First-principles data

crystal & space group & system & theory & calculated band gap [eV] \\
\hline
rhombohedral Cl2 Fr1 K1(11$\bar{2}$0) slab & #166 & 9.3 Å thick & HSE06 hybrid DFT & 5.21 \\
Ag1 Mg1 Sr1 & - & thin (100)-oriented layer, around 9 Å in thickness, indices relative to the ordered structure's axes & HSE12+SOC & 0.00 \\
tetragonal Au2 Ir1 Zn5(100) slab & #139 & 10.0 Å thick & SOGGA & 0.00 \\
orthorhombic Cr1 In2 O8 Te1(010) slab & #65 & 6.9 Å thick & HSE06 hybrid DFT & 2.13 \\
La4SbSe2S & Imma & (110) surface, 12.2 Å film & r2SCAN meta-GGA & 0.00 \\
SnPo & F-43m & - & DFT-LDA & 0.00 \\
SnAs & R3m & sheet, 2 layers & HSE06+D3(BJ) & 0.98 \\
NbSe2IBr & P-1 & sheet, 2 layers & HSE12s & 1.88 \\
hexagonal Al1 Mg1 Y1 & #194 & - & SOGGA & 0.00 \\
FeCo5 & P4/mmm & (110) surface, 5.2 Å film & HSE06 hybrid DFT & 0.00 \\
orthorhombic Br3 K1 Sn1 & #63 & - & HLE16 & 3.09 \\
tetragonal Ge2 Nb2 Ta1(101) slab & #127 & 9.4 Å thick & r²SCAN+SOC & 0.00 \\